{"compound": "β-Mn-type Mo3Al2C", "system": "(110) facet", "method": "r2SCAN", "remark": "on (110), next to Al and Mo", "barrier to splitting adsorbed N2 in r2SCAN [eV]": 0.65, "transition-state energy for splitting N2 in r2SCAN [eV]": -0.37, "energy of N2's fragments side by side in r2SCAN [eV]": -3.01}